formula	symmetry	system	method	remark	result
Sn3O4	#135	nitrogen on the oxygen site (N_O), site 8h at 0.1 0.62 0	HSE06	further charges may be stable	(0/-) acceptor level above the valence band 0.49 eV; (0/-) acceptor level below the conduction band 1.87 eV
CuYBaSe3	#63	copper vacancy (V_Cu)	HSE06	-	(0/-) acceptor level above the valence band 0.04 eV; (0/-) acceptor level below the conduction band 1.74 eV
α-quartz SiO2	P3221	interstitial H next to interstitial H	PBE0	the host may rearrange around H_i–H_i(-2)	(0/2-) transition level above the valence band 7.69 eV
monoclinic ZrO2	#14	complex of gallium on the zirconium site and titanium on the zirconium site (Ga_Zr–Ti_Zr)	PBE0	the host may rearrange around Ga_Zr–Ti_Zr(+1)	(+/0) donor level above the valence band 1.01 eV
Na3As	#194	selenium on the arsenic site (Se_As)	r2SCAN with HSE06 band edges	further charges may be stable	(+/0) donor level above the valence band 0.73 eV; (+/0) donor level below the conduction band 0.01 eV
In2HgCu2S5	#8	iron on the copper site (Fe_Cu), site 2a at 0 0 0	r2SCAN with HSE06 band edges	further charges may be stable	(2+/+) double donor level above the valence band 0.04 eV; (2+/+) double donor level below the conduction band 0.71 eV
HfZrO4	Pc	La on Zr's site next to Ta on Hf's site, an ordered alloy	r2SCAN	the host may rearrange around La_Zr–Ta_Hf(+2)	(2+/+) double donor level above the valence band -0.18 eV
Sr2BiScO6	P21/c	N on O's site, site 4e at 0.33 0.21 0.04	DD-RSH-CAM	-	(3+/2+) triple donor level above the valence band 1.99 eV; (3+/2+) triple donor level below the conduction band 3.02 eV; (0/-) acceptor level above the valence band 3.28 eV; (0/-) acceptor level below the conduction band 1.73 eV